{"compound": "WC", "space_group": "P-6m2", "system": "dissolved Cr, rich limits set by the pure elements or spontaneous vacancies, ignoring other compounds", "method": "r2SCAN", "remark": "this method missed its lab check", "activation energy for W-vacancy-mediated diffusion at equilibrium under W-rich conditions, referenced to the most stable site [eV]": 10.13, "activation energy for W-vacancy-mediated diffusion at equilibrium under C-rich conditions, referenced to the most stable site [eV]": 9.67}
{"compound": "W2C", "space_group": "P-31m", "system": "Zr impurity, rich limits from the elemental reference phases or the onset of spontaneous vacancy formation, neglecting secondary compound phases", "method": "optB86b-vdW on r²SCAN geometries", "remark": "the same calculation in r2SCAN missed its lab check", "activation energy for W-vacancy-mediated diffusion at equilibrium under W-rich conditions, referenced to the most stable site [eV]": 4.69, "activation energy for W-vacancy-mediated diffusion at equilibrium under C-rich conditions, referenced to the most stable site [eV]": 4.61}